Computed values

DFT-r2SCAN predicts that MgHg4STe4 (space group I-4m2) (at 6 GPa) has a change in volume of -10.42 %.